First-principles data

compound & space group & functional & volume [Å³/atom] \\
\hline
calcium ferrate(IV) (CaFeO$_{3}$) & P2$_{1}$/c & HSE06 & 10.6 \\
AsPo$_{2}$ & P2$_{1}$/c & r²SCAN+rVV10 & 33.0 \\
Cs7LiPb8 & Pa-3 & r²SCAN+rVV10 & 47.6 \\
ordered Ga$_{0.5}$Al$_{0.5}$N & P3m1 & B3LYP & 11.1 \\
K$_{2}$TaSbO$_{6}$ & Fm-3m & r²SCAN & 12.6 \\
AgCuPa2N4 & P-6m2 & HSE06 & 16.4 \\
NaPd$_{3}$Hg$_{5}$ & Amm2 & r²SCAN & 22.3 \\
ordered Sr$_{0.5}$Ca$_{0.5}$N$_{2}$ & I4$_{1}$/amd & r²SCAN & 14.3 \\
LiAgSb$_{2}$Se$_{4}$ & P2$_{1}$/m & r²SCAN & 26.4 \\
Cu$_{2}$Ti$_{3}$Nb$_{2}$O$_{12}$ & C2 & HSE06 & 12.5 \\
VB$_{2}$AsO$_{8}$ & P-4 & r²SCAN & 12.2 \\
AcTa$_{2}$O$_{6}$ & P4/mmm & r²SCAN & 14.2 \\